First-principles data

tetragonal ruthenium nickel boride Ru2NiB2 (P4/mbm), Cu_{Ru}, 1/16 substitution by HSE (remark: doubtful: it includes the strain energy of another functional's geometry) -> substitution energy 0.69 eV
orthorhombic strontium rhodium antimonide Sr2Rh5Sb4 (Fmmm), Sn_{Sb}, 1/12 substitution by GGA-PBEsol -> substitution energy -0.06 eV
Mg2ScPd2 (P-3m1), Ag substituting for Mg, 1 in 12 by LDA (remark: doubtful: it includes the strain energy of another functional's geometry) -> substitution energy 0.53 eV
tetragonal ordered TiPtCuIn0.5Al0.5 (P-4m2), Nb_{Ti} (14-fold site), 1/8 substitution by LDA (remark: doubtful: it includes the strain energy of another functional's geometry) -> substitution energy 0.82 eV
hexagonal titanium gallium silicide Ti6GaSi (P-6m2), Ge_{Si}, 1/6 substitution by SevenNet-l3i5 (machine-learned potential) -> substitution energy 0.01 eV
cubic perovskite thallium manganese trichloride (Pm-3m), O_{Cl}, 1/18 substitution by HSE -> substitution energy 1.32 eV
Ba2Pt5Au5 (Pmmm), Ag substituting for Au (6-fold site), 1 in 10 by r²SCAN+SOC (remark: doubtful: it includes the strain energy of another functional's geometry) -> substitution energy 0.28 eV
Ti2AlC MAX phase, Bi_{Ti}, 1/16 substitution by r²SCAN -> substitution energy 5.42 eV
alpha-Al2O3 (R-3c), P substituting for Al, 1 in 16 by HSE -> substitution energy 7.52 eV
monoclinic Be1 S3 Se3 Zn5 (Cm), Br_{S} (site 2 of 3), 1/9 substitution by r²SCAN -> substitution energy 2.34 eV
rhombohedral barium platinum oxide Ba4PtO6 (R-3c), In_{Pt}, 1/4 substitution by PET-OMat-S (machine-learned potential) -> substitution energy -1.53 eV
tetragonal Ga1 Ge1 Na1 S4 (I-4), Fe_{Ge}, 1/4 substitution by GGA-PBEsol -> substitution energy 1.28 eV